[r2SCAN+rVV10] bare anatase TiO2(001), etch step F2(g) → F (on 1 O and 2 Ti) + F (on 1 Ti), with the surface's Ti-O parted (F2 breaking its F-F bond), cell area 1.28 nm² (remark: not checked against measurements; no saddle was found; the surface is metastable, as it has a lower form): energy barrier from the start of the reaction path = 0.00 eV
[DFT-r2SCAN] pentatitanium trisilicide [P63/mcm], Mn5Si3 structure, under uniaxial tensile stress along [0001] (remark: run without spin, though a magnetic state lies lower at the highest stress; past the first instability in r2SCAN): transverse strain along [2-1-10] at 10% tensile strain = -1.2 %, transverse strain along [2-1-10] at 12.5% tensile strain = -1.4 %, transverse strain along [2-1-10] at 15% tensile strain = -1.7 %, transverse strain along [2-1-10] at 17.5% tensile strain = -2.1 %, transverse strain along [2-1-10] at 20% tensile strain = -2.4 %, transverse strain along [2-1-10] at 22.5% tensile strain = -2.9 %